Calculated properties

We ran SevenNet-l3i5 (machine-learned potential) on CaInCrF6 (P312) and found that its VRH shear modulus G is 10.34 GPa, its aggregate Young's modulus Y (VRH) is 27.87 GPa, its elastic stiffness coefficient c11 is 59.13 GPa, its elastic stiffness coefficient c12 is 38.48 GPa, its elastic stiffness coefficient c13 is 19.37 GPa and its elastic stiffness coefficient c33 is 30.01 GPa.

When double perovskite TaAlSr2O6 is calculated with GGA-PBEsol, the VRH shear modulus G is 114.7 GPa, the aggregate Young's modulus Y (VRH) is 284.9 GPa, the elastic stiffness coefficient c11 is 322.7 GPa, the elastic stiffness coefficient c12 is 114.1 GPa and the elastic stiffness coefficient c44 is 122.2 GPa.

We ran PET-OMat-S (machine-learned potential) on Mg2ZrGeN4 (Pmn21) and found that its VRH shear modulus G is 62.56 GPa, its aggregate Young's modulus Y (VRH) is 162.1 GPa, its polycrystalline Poisson's ratio ν (Hill average) is 0.295, its speed of sound (longitudinal, polycrystalline) is 7.135 km/s, its polycrystalline transverse sound velocity is 3.845 km/s and its Debye characteristic temperature from elastic data is 541.1 K.

When intermetallic IrCuIn2 (Pmmm) is calculated with PET-MAD-S 1.6 (machine-learned potential), the VRH shear modulus G is 45.57 GPa, the aggregate Young's modulus Y (VRH) is 122.7 GPa, the polycrystalline Poisson's ratio ν (Hill average) is 0.346, the speed of sound (longitudinal, polycrystalline) is 3.992 km/s, the polycrystalline transverse sound velocity is 1.938 km/s and the Debye characteristic temperature from elastic data is 254.1 K.